Computed values

formula	system	theory	remark	result
gaseous Bi(vinyl)3	name: trivinylbismuth	ωB97M-V//ωB97X-D3(BJ)	the ion is at best metastable	Bi 6p share of the extra electron's orbital in the relaxed anion 46 %; C 2p share of the extra electron's orbital in the relaxed anion 36 %; C 2s share of the extra electron's orbital in the relaxed anion 9 %; share of the extra electron's orbital in the relaxed anion that lies outside the free atoms' occupied shells 4 %; root-mean-square radius of the extra electron's orbital in the relaxed anion 2.5 Å
gaseous BiPh2	name: diphenylbismuth	ωB97M-V//ωB97X-D3(BJ)	-	Bi 6p share of the extra electron's orbital in the relaxed anion 88 %; C 2p share of the extra electron's orbital in the relaxed anion 11 %; root-mean-square radius of the extra electron's orbital in the relaxed anion 2.3 Å